Computed values

## MgZn4Te5 in I-4m2, Sb_Te (site 1 of 3), 1 out of 25
DFT-HSE06 results
calculated widest band gap in the vicinity of the Fermi level: 2.120 eV
calculated gap between the highest occupied and lowest unoccupied levels: 0.000 eV

## HgZn2SeTe2 in P1, neutral V_Se (site 1 of 2), 24 atoms per supercell
DFT-HSE06 results
calculated widest band gap in the vicinity of the Fermi level: 1.323 eV
calculated gap between the highest occupied and lowest unoccupied levels: 1.323 eV